compound	space group	system	theory	remark	result
monoclinic NaZr3O6	Cm, #8	-	SevenNet-0 (machine-learned potential)	-	formation energy -2.98 eV atom⁻¹
orthorhombic Sr2CuO3	Immm, #71	P(O) center (next to 2 Cu), 1-in-15 replacement	r2SCAN	-	electronic density of states near the Fermi level (within about 0.4 eV) 0.207 states/eV per atom
B2 NiAl	-	Hf(Ni) center, 1-in-16 replacement	r2SCAN-L	doubtful: it includes the strain energy of another functional's geometry	energy of substitution 2.94 eV
4Hb-TaSe2	P63/mmc, #194	Sn(Se) center (site 2 of 2), 1-in-24 replacement	r2SCAN+D3(BJ)	-	electronic density of states near the Fermi level (within about 0.4 eV) 0.510 states/eV per atom
tetragonal FeCo2Pt	I-4m2, #119	(100) surface, slab thickness = 3.6 Å	PET-OMat-S (machine-learned potential)	-	specific surface energy 2.23 J m⁻²
Al4PSb3	R3m	neutral Sb vacancy (site 3 of 3), 32-atom cell, from the pure elements	LDA	doubtful: it includes the strain energy of another functional's geometry	E_f 3.58 eV
monoclinic CsRbIn2Br4	C2, #5	-	r2SCAN	-	mh* (harmonic average over directions) 0.719 mₑ; energy relative to the composition-weighted average of CsInBr2 and RbInBr2 in their C2/c forms 4.644 meV atom⁻¹
Ba3Sr2Ca	Cmmm	neutral Sr interstitial, 24-atom cell, from the pure elements	MACE-MPA-0 (machine-learned potential)	-	E_f 1.11 eV